DFT-HSE06 gives the point defect Ta_i in 4H-carborundum (4H polytype, charge 0, spin 1/2, about C3v symmetry, nucleus: C with 4 Si at 1.79 to 2.00 Å and 1 Ta at 2.20 Å, 2.2 Å from the atom with the most spin, mean of 3 alike) an A(¹³C) principal value (smallest in magnitude) of -0.13 MHz, a ¹³C hyperfine principal value A2 (intermediate in magnitude) of -0.27 MHz, a principal ¹³C hyperfine coupling constant of largest magnitude of 12.9 MHz and a core-polarization contribution to the ¹³C isotropic hyperfine coupling constant of -4.62 MHz.